Simulation summary

## Zr(CN2)2 in Pbcn
r2SCAN+rVV10 results
integrated infrared intensity per unit volume over the 1800–2500 cm⁻¹ region: 146.25 km/mol per Å³